{"formula": "Sr3RhIn3Ge2", "sg": "P-62m", "xc": "r²SCAN", "modulus of rigidity [GPa]": 31.0, "Young's modulus E [GPa]": 78.5, "Poisson ratio": 0.26, "ρ_calc [g/cm^3]": 6.28, "bulk modulus [GPa]": 55.0, "elastic anisotropy index Aᵁ": 0.60}
{"formula": "Sr2LaBiO6", "sg": "R-3", "xc": "r²SCAN", "modulus of rigidity [GPa]": 49.3, "Young's modulus E [GPa]": 129, "Poisson ratio": 0.30, "ρ_calc [g/cm^3]": 6.36, "bulk modulus [GPa]": 107, "elastic anisotropy index Aᵁ": 0.54}
{"formula": "MgRh6Ge4", "sg": "P-6m2", "xc": "r²SCAN", "modulus of rigidity [GPa]": 66.5, "Young's modulus E [GPa]": 179, "Poisson ratio": 0.34, "ρ_calc [g/cm^3]": 9.35, "bulk modulus [GPa]": 190, "elastic anisotropy index Aᵁ": 0.28}
{"formula": "SrPtZnAl2", "sg": "I4mm", "xc": "r²SCAN", "modulus of rigidity [GPa]": 34.5, "Young's modulus E [GPa]": 89.7, "Poisson ratio": 0.30, "ρ_calc [g/cm^3]": 6.59, "bulk modulus [GPa]": 75.0, "elastic anisotropy index Aᵁ": 0.35}
{"formula": "MnSiS4", "sg": "C2/m", "xc": "r²SCAN+rVV10", "modulus of rigidity [GPa]": 29.3, "Young's modulus E [GPa]": 71.3, "Poisson ratio": 0.22, "ρ_calc [g/cm^3]": 3.19, "bulk modulus [GPa]": 27.9, "elastic anisotropy index Aᵁ": 8.0}
{"formula": "BaSrMg2Si2", "sg": "P4mm", "xc": "r²SCAN", "modulus of rigidity [GPa]": 28.8, "Young's modulus E [GPa]": 69.9, "Poisson ratio": 0.21, "ρ_calc [g/cm^3]": 3.35, "bulk modulus [GPa]": 39.9, "elastic anisotropy index Aᵁ": 0.43}
{"formula": "SrSn3Br8", "sg": "R-3m", "xc": "r²SCAN+rVV10", "modulus of rigidity [GPa]": 7.3, "Young's modulus E [GPa]": 19.2, "Poisson ratio": 0.31, "ρ_calc [g/cm^3]": 4.35, "bulk modulus [GPa]": 16.0, "elastic anisotropy index Aᵁ": 0.61}
{"formula": "Tb4RhIn", "sg": "F-43m", "xc": "r²SCAN", "modulus of rigidity [GPa]": 32.6, "Young's modulus E [GPa]": 83.8, "Poisson ratio": 0.29, "ρ_calc [g/cm^3]": 8.92, "bulk modulus [GPa]": 65.4, "elastic anisotropy index Aᵁ": 0.00}
{"formula": "Ca3LaP3", "sg": "P213", "xc": "r²SCAN", "modulus of rigidity [GPa]": 32.9, "Young's modulus E [GPa]": 82.1, "Poisson ratio": 0.25, "ρ_calc [g/cm^3]": 3.38, "bulk modulus [GPa]": 54.4, "elastic anisotropy index Aᵁ": 0.31}
{"formula": "Lu6FeSb2", "sg": "P-62m", "xc": "r²SCAN", "modulus of rigidity [GPa]": 43.7, "Young's modulus E [GPa]": 108, "Poisson ratio": 0.24, "ρ_calc [g/cm^3]": 9.94, "bulk modulus [GPa]": 68.9, "elastic anisotropy index Aᵁ": 0.32}
{"formula": "Ca2Rh2Sn", "sg": "Immm", "xc": "r²SCAN", "modulus of rigidity [GPa]": 31.9, "Young's modulus E [GPa]": 84.4, "Poisson ratio": 0.32, "ρ_calc [g/cm^3]": 6.11, "bulk modulus [GPa]": 74.8, "elastic anisotropy index Aᵁ": 0.63}
{"formula": "Fe6O7F5", "sg": "Pm", "xc": "r²SCAN+U", "modulus of rigidity [GPa]": 63.5, "Young's modulus E [GPa]": 165, "Poisson ratio": 0.30, "ρ_calc [g/cm^3]": 4.59, "bulk modulus [GPa]": 124, "elastic anisotropy index Aᵁ": 1.8}